| formula | symmetry | case | functional | specific surface energy [J m⁻²] |
|---|---|---|---|---|
| C3Nb2Ta | Immm | (001)-oriented surface, 4.8 Å thick | PET-MAD-S 1.6 (machine-learned potential) | 3.49 |